Calculated properties

rev-vdW-DF2//r2SCAN+rVV10 predicts that the reaction Al(NH2)2* + F* → AlF(NH2)2(g) at the added Al atom (originally bonded to 5 F) on α-AlF3 (01-12) surface with one additional AlF3 unit on it (surface unit cell of 1.92 nm²) (remark: not checked against measurements) has an energy cost of releasing the etch product from the surface into the gas phase of 4.01 eV.

r2SCAN + transition-state theory with r2SCAN vibrations predicts that the silicon vacancy on the silicon/tungsten-terminated (103) face of WSi2 in the C11b structure (without surface reconstruction) (remark: this method missed its lab check on pure metals' adatoms; this ideal face wouldn't be stable in equilibrium; may not be converged with the cell's size) has a lg(δD) for surface mass transport parallel to [010], δD in cm³/s, T = 100 °C, stoichiometric crystal of -39.4, a lg(δD) for surface mass transport parallel to [010], δD in cm³/s, T = 300 °C, stoichiometric crystal of -29.4 and a lg(δD) for surface mass transport parallel to [010], δD in cm³/s, T = 400 °C, stoichiometric crystal of -26.6.

RPBE//rev-vdW-DF2 gives the reaction Ru(CH2CHCHCH2)(PhEt)* → Ru(CH2CHCHCH2)* + PhEt* on Ru(10-15) precovered with 5.9 O per nm² (1.69 nm² cell, PhEt: ethylbenzene) (remark: the layer rearranges into a higher form than its reference, and a lower one may exist; the search may have missed a lower arrangement of the layer; a lower path, on which other bonds change too, may exist; the clean surface's value is doubtful; only an estimate, as no saddle converged) a difference in gas-referenced transition-state energy between the covered and clean surfaces (covered − clean) of 2.34 eV.

RPBE predicts that one Cu adatom on strained Pt(111) (εxx = εyy = +3%) (remark: not checked against measurements) has an Ea for hopping along the fast-diffusion direction of 0.177 eV.

HSE06-D3(BJ)//r2SCAN+rVV10 predicts that the etch step (*Ge)GeF3 + HCl(g) → *GeH + GeClF3(g) (HCl breaking the last Ge-Ge back bond; once the site has reacted with 2 HF) on Ge(111), with one H on each top Ge atom (1.25 nm² cell) (remark: its k-points omit Γ, so the gap may be too wide; may include the relief of strain in an etched pit) has a theoretical post-step slab gap (thin slab, incl. surface states, free of gaseous products) of 1.90 eV, a vacuum-aligned highest occupied level of the product slab, free of gaseous products of -4.89 eV and an E_LUMO − E_vac of the slab (after the step, any gaseous product desorbed) of -3.00 eV.

LAK ΔSCF on r2SCAN geometries gives an O atom (bonded to 1 Al at 1.77 Å and 3 Mo at 2.08 to 2.22 Å; 3.2 Å from the defect's centre; 1.3 Å outside the electrode's outer plane) at C on O's site (0.9 Å outside the electrode's outer plane) in a stack of amorphous Al2O3 between Mo(110) electrodes with 6.2 more O per nm² (remark: atoms' shifts narrowly missed their lab check; one small model of the interface; the stack has a lower, rebuilt form; includes a wider rearrangement of the stack; atoms move off their sites; the oxide's binding energies are probably too high) an O 1s BE (vs. EF, calibrated to one measured line) of 531.01 eV.

HSE06-D3(BJ)//r2SCAN+rVV10 with a ωB97M-V cluster correction gives the reaction SiH2Cl2(g) → SiH2Cl* + Cl* (dissociative adsorption; SiH2Cl goes to the Ge atom and Cl to the B atom) at the two atoms of one dimer (bare Ge and bare B) on H-terminated Ge(001)-(2×1) except at the reaction site (surface cell area 2.56 nm²) (remark: r2SCAN+rVV10 missed its lab check on barriers) an activation energy with respect to the adsorbed reactant of 0.65 eV, a transition-state energy relative to the separated reactants of 0.15 eV and an Ea,overall (largest energy increase from any state to a later one) of 0.65 eV.

optB88-vdW on rev-vdW-DF2 geometries gives an ordered monolayer of the alkyne C20H38 (Si-H* + R-C≡CH → Si-CH=CHR*, R = octadecyl) on H–Si(110) (one H on each surface Si) (areal density 4.79 nm⁻², 2-molecule supercell) (remark: not checked against measurements) a reaction energy per molecule relative to the uncoated surface and gas-phase molecules (negative = favorable) of -4.08 eV.

r2SCAN+rVV10 on r2SCAN geometries gives an extra Co atom in amorphous Nb2O5 (Fermi level at mid-gap) (remark: not checked against measurements; a learned potential made the glass) a lowest-energy charge state of 2 e.

r2SCAN+rVV10 on rev-vdW-DF2 geometries gives an ordered monolayer of the thiol C4H10S (R-SH → RS* + ½ H2, R = butyl) on pristine Al(111) (areal density 4.15 nm⁻², 2-molecule supercell) (remark: this kind of calculation missed its lab check; such changes were mostly too negative; a thicker slab binds a little more weakly) a change in work function after coating (Δφ) of -0.93 eV.

PBEsol predicts that Sn adatom on clean wz-ZnO(10-10), single-adatom limit (remark: the same calculation in r2SCAN+rVV10 missed its lab check on barriers; the adatom is metastable, as it's lower once it enters or rearranges the surface; assumes that the spin changes freely along the path) has an Ea for hopping along the fast-diffusion direction of 0.221 eV and an adatom migration barrier for hopping in the second most favorable direction of 1.477 eV.

PW6B95-D3(BJ)//ωB97X-D3(BJ) predicts that Sn(N(CH3)2)4(g) + HCl(g) → Sn(N(CH3)2)3Cl(g) + HN(CH3)2(g) has a heat of reaction ΔH at 298 K of -101.3 kJ/mol.

PBEsol gives Br at the Cu/TiN coincidence phase boundary with (111) planes facing each other and N-terminated TiN (0.66 nm² of interface per solute atom, surface cell ratio 4:3, relative rotation 30°, residual TiN strain -2.4% / -2.4%) (remark: the same calculation in r2SCAN missed its lab check; an idealized interface, with no sites tried inside the TiN) a Rice-Wang change in cleavage work per impurity atom (negative when embrittling), impurity left on the Cu side of the cleaved interface of -3.89 eV.

HSE06 on r2SCAN geometries gives heavily silicon-doped InN (P63mc, 6.25% of the indium replaced, 2.0×10²¹ dopant atoms/cm³) (periodically repeated neutral dopants, lattice constants fixed at the undoped r2SCAN values, no SOC) (remark: not checked against measurements) an εF − εc of 2.057 eV.

HSE06 on r2SCAN geometries predicts that an O atom (bonded to 2 Ga and 2 Zn; 3.87 Å from the defect) at interstitial H (charge -1; as H on metal; nearest metals Zn at 1.6 Å, Zn at 1.8 Å, Zn at 3.1 Å, Zn at 3.2 Å and Ga at 3.3 Å) in amorphous Ga-Zn-O with Ga:Zn = 1:5 (remark: such values missed their lab check; a learned potential made the glass; usually not the lowest form at this charge; the sign means little, as η is near 1) has a C_Q (e²qQ/h) of ¹⁷O of -4.00 MHz.

HISS + one-dimensional multiphonon theory with HSE06 coupling predicts that Ge on Ti's site in anatase TiO2 in I41/amd (net spin 1 μB at charge +1 and 0 μB at charge 0) (remark: the host also self-traps holes; from an extrapolated curve; such values missed their lab check badly, and real capture can be far faster) has a direct nonradiative multiphonon hole capture cross section at T = 300 K, initial charge state 0 of 1e-14 cm².

PBEsol gives Ca/Zr co-doped SrTiO3 perovskite (1 Ca replacing Sr and 1 Zr replacing Ti per 8 f.u.) (single SQS, zero stress, space group P1, pseudocubic axes with a ≤ b ≤ c) (remark: not checked against measurements; the perovskite cell's tilts and polarity may come from its cation order; omits the quantum motion that keeps real SrTiO3 non-polar; includes local shifts around the defects) an average polar displacement of Ti along a of 0.073 Å, an average b-axis polar displacement of titanium atoms of 0.057 Å and an average polar displacement of Ti along c of 0.087 Å.

HSE06 predicts that near-interface oxygen vacancy in a-ZrO2/a-SiO2 (z = 4.0 Å into a-ZrO2 (z = 0 at interface 2), bonding neighbors: 3 Zr) (remark: one site in one model; shallow levels aren't counted; a nearby site is lower; a lower state of another sort isn't counted; a charge that is stable in HSE06 wasn't tried in r2SCAN; a lower structure may be missing) has a q(EF = E_VBM), a-ZrO2 of 2 e and a stable charge state at the CBM of amorphous ZrO2 of -1 e.

r2SCAN+rVV10 gives the etch step (*O)3SiF + ClF3(g) → (*O)2SiF2 + *OClF2 (ClF3 breaking the Si-O back bond) on a-SiO2 with 4.1 F atoms/nm² (at the Si atom initially bonded to one F (1.56 Å) and three O (1.61, 1.62, 1.64 Å), 1.64 Å bond cleaved, 1.45 nm² surface cell) (remark: this method missed its lab check on barriers; a lower path may exist; one patch of a glass that a learned potential made; one site of one small amorphous model; the surface is metastable, as it has a lower form) a reaction barrier measured from the adsorbed initial state of 0.83 eV, a transition-state energy relative to the separated reactants of 0.29 eV, an energy barrier for the reverse reaction of 1.59 eV and an overall activation barrier ΔE‡ (largest uphill difference between any state and a subsequent one) of 0.83 eV.

HSE06 on r2SCAN geometries gives an O atom (bonded to 2 Ga and 1 Zn; 3.11 Å from the defect) at an O vacancy with one H 4.1 Å away (charge -1; as H on metal; the missing O was bonded to 2 Ga and 1 Zn; the metals nearest to the vacant site are Zn at 1.3 Å, Ga at 1.4 Å, Ga at 2.5 Å, Ga at 3.3 Å and Ga at 3.7 Å) in amorphous Ga-Zn-O with Ga:Zn = 2:1 (remark: such values missed their lab check; a learned potential made the glass; metals trap two of the electrons; includes a lasting rearrangement of the glass) a C_Q (e²qQ/h) of ¹⁷O of 5.60 MHz.

PBEsol ΔSCF on r2SCAN+rVV10 geometries predicts that an O atom (in C12H27HfO3; bonded to C and Hf; one of 3 alike) of reacted Hf(OtBu)4 (split into C12H27HfO3 (on O) and C4H9O (on Mo)) on Mo(110)-(2×1) with 0.5 ML of O in threefold hollow sites (areal coverage of 0.55 per square nanometer) (remark: its lab check passed, but had no case like this; other products may be lower) has an O 1s binding energy (referenced to the Fermi level, calibrated to one measured line) of 530.96 eV.

r2SCAN predicts that a Ga atom (neighbours O at 1.81, 1.87, 1.92, 2.08 and 2.08 Å; nearest metal In at 3.06 Å; 2.73 Å from the defect) at interstitial H (charge +1; as a hydroxyl; nearest metals In at 2.5 Å, In at 2.5 Å, In at 2.7 Å, Ga at 2.7 Å and Ga at 2.7 Å) in amorphous In-Ga-O with In:Ga = 1:2 (remark: such values missed their lab check; a learned potential made the glass) has a ⁷¹Ga quadrupole coupling C_Q (eQV_zz/h) of 21.3 MHz and an asymmetry parameter η of the electric field gradient tensor of 0.88.

PBEsol gives C on the S site adjacent to C on the S site in 2H-WS2 in P6_3/mmc, hexagonal (2H polytype, at the measured lattice, charge -2, D3h symmetry, local vibrational mode: the 2nd highest of 5, shared by the defect's C and C, 2-fold degenerate) a vibrational frequency in the harmonic approximation of 714 cm⁻¹.

harmonic transition-state theory on rev-vdW-DF2 gives the reaction RhCl(CO)2* → RhCl(CO)* + CO* on Si-terminated MnP-type RhSi(011) (axes b < a < c) precovered with 7.6 CH3 per nm² (1.58 nm² surface supercell) (remark: this method missed its lab check on clean surfaces' barriers; the surface itself rearranges; the layer rearranges into a higher form than its reference, and a lower one may exist; the search may have missed a lower arrangement of the layer; the barrier may be far too high, as the top wasn't joined to the reactant; no saddle, as the path falls straight to the products; may be too fast, as any rise to the separated fragments isn't counted) a log10 of the forward rate constant in s⁻¹ at 200 °C of 8.8, a log10 of the forward rate constant in s⁻¹ at 300 °C of 9.6 and a log10 of the forward rate constant in s⁻¹ at 400 °C of 10.2.